Compound  Space group  Theory  Theoretical bandgap energy [eV]
CdSnS$_3$  R3m, No. 160  LDA  0.0